First-principles data

BeBi3PS4 (No. 215) by DFT-PBE (remark: doubtful) → hole eff. mass (directional harmonic avg.) 0.415 mₑ
B4N3As (No. 44) by PET-OMAD-S (machine-learned potential) (remark: doubtful: it includes the strain energy of another functional's geometry) → ΔH_f -0.27 eV atom⁻¹
CsLaZr2O6 (No. 38), under uniaxial strain of -2% in the [010] direction by DFT-PBE → hole eff. mass (directional harmonic avg.) 1.450 mₑ, strain-induced change in total energy 3.914 meV/atom, uniaxial stress (+ tensile, − compressive) -4.207 GPa
blue gold (AuIn2) by CHGNet 0.3.0 (machine-learned potential) → longitudinal acoustic velocity (polycrystalline average) 2.179 km s⁻¹, speed of sound (shear waves, polycrystal) 0.566 km s⁻¹, elastic Debye temperature θ_D 65.84 K [experiment: Debye temperature = 187 K]
HfCrNbN3 (I4mm), on the lattice of HfTiNbN3 by DFT-PBE → (ρλ)_ab 6.645 10⁻¹⁶ Ω m²
Sr2ZrO4 (No. 55), (010) plane strained biaxially by -1% by MACE-MPA-0+D3(BJ) (machine-learned potential) → V/N 14.9 A^3/atom
ordered Sn0.5Ge0.5 (No. 51), +1.5% [100]/[010] shear strain by PBE+D3(BJ) → strain-induced change in total energy 0.428 meV/atom, shear stress σ_s 0.303 GPa
Mn3ZnFe8O16 (R3m) by DFT-r2SCAN → largest local magnetic moment (spin contribution) 4.280 μB